## α-cristobalite SiO2(101) with 4.9 single silanols per nm², Si atom (in Cl2Si; bonded to 2 Cl, and to O and Si of the surface) of reacted SiCl2 (turned into Cl2HOSi (with OH from the slab, on Si)), coverage 0.61 per nm²
r²SCAN ΔSCF on r²SCAN+rVV10 geometries results
remark: not checked against measurements; other products may be lower
Si 2p3/2 BE shift from Si with 2 bonded Cl neighbors in SiCl$_{2}$ vapor: -1.09 eV
Si 2p3/2 XPS shift due to initial-state effects, relative to Si with 2 bonded Cl neighbors in SiCl$_{2}$ vapor: 0.08 eV
final-state contribution to the Si 2p3/2 core-level shift relative to Si bonded to 2 Cl in gas-phase SiCl$_{2}$: -1.17 eV